Calculated properties

gas-phase dissociation Ta(NtBu)(NMe2)2 → Ta(NMe2)2 + NtBu | B2GP-PLYP-D3(BJ)//ωB97X-D3(BJ) (remark: not checked against measurements) | bond dissociation energy D_0: 6.16 eV